We ran r2SCAN+rVV10 on a surface Zr atom (bonded to 6 O, and to Br of the adsorbate; 0.8 Å below the adsorbate-free surface's top heavy atom) beside reacted Br2 (split into Br (on Zr) and Br (on O and Zr)) on clean monoclinic ZrO2(-111) surface (areal coverage of 0.75 per square nanometer) (remark: other products may be lower) and found that its shortest bond length Zr-O is 1.99 Å, its longest bond length Zr-O is 2.25 Å and its bond length Zr-Br (to the adsorbate) is 3.10 Å.